compound, symmetry, method, electronic DOS g(EF) [per eV per atom], γ_bare [mJ/(mol K²)], experiment
PdCeP, P6₃/mmc, r²SCAN, 0.27, 1.89, -
Be₁₃Ce, Fm3̄c, r²SCAN, 0.34, 11.1, Sommerfeld coefficient 130.1 mJ/(mol K²)
Sr4MgZn2, R-3m, r²SCAN, 0.66, 10.85, -
Y3NiN, Cmcm, r²SCAN, 0.61, 7.20, -